DFT results

[PBEsol+DMFT] tetragonal copper iron selenide (P-42m): maximum long-time d-shell magnetic moment in the paramagnetic phase = 2.519 Bohr magnetons, largest instantaneous d-shell moment m_inst = 2.811 Bohr magnetons
[PBEsol+DMFT] cubic nickel orthosilicate (Fd-3m), carbon on the silicon site (C_Si), 1/4 substitution: maximum long-time d-shell magnetic moment in the paramagnetic phase = 1.875 Bohr magnetons, largest instantaneous d-shell moment m_inst = 1.909 Bohr magnetons
[PBEsol+DMFT] cubic AlPtFeHf (F-43m), indium on the aluminum site (In_Al), 1/8 substitution: maximum long-time d-shell magnetic moment in the paramagnetic phase = 1.357 Bohr magnetons, largest instantaneous d-shell moment m_inst = 1.996 Bohr magnetons
[PBEsol+DMFT] tetragonal InCoRhHf (I-4m2): maximum long-time d-shell magnetic moment in the paramagnetic phase = 0.655 Bohr magnetons, largest instantaneous d-shell moment m_inst = 1.508 Bohr magnetons